DFT results

compound  system  theory  remark  soft phonon frequency for polarization along a [cm^-1]  soft-mode frequency along the b axis [cm^-1]  frequency of the c-polarised soft phonon [cm^-1]  fractional soft-mode contribution to ε_ion along a  soft-mode fraction of the ionic dielectric tensor component ε_ion,bb  c-axis soft-mode contribution normalized to the c-axis ionic dielectric constant
Hf-substituted perovskite SrTiO₃ (4 Hf on Ti sites per 8 formula units)  single SQS, fully relaxed, space group Cc, pseudocubic a ≤ b ≤ c  r2SCAN+rVV10  this method missed its lab check; the cell is polar, so this may be a frozen ferroelectric's response; omits the quantum motion that keeps real SrTiO3 non-polar  162  77  77  0.12  0.13  0.13